[optB86b-vdW] IrGe4 (C2/c, No. 15), neutral Ir interstitial (Ir(i)), 30-atom simulation cell, Ir-rich chemical potentials (remark: doubtful: it includes the strain energy of another functional's geometry): formation energy E_f = 1.20 eV
[optB88-vdW] Zr2AuB2(110) (Cmmm, No. 65), 9.1 Å thick film: workfunction = 3.69 eV